N on O's site in amorphous InGaZnO4 of low density (5.24 g/cm³); HSE06 hybrid DFT (remark: a learned potential made the glass; not checked against measurements, and a related check on crystals missed); site-to-site variation (standard deviation) of the +1/-1 defect level 0.23 eV; intersite standard deviation of the height of the (+1/-1) level above the top of the valence band 0.24 eV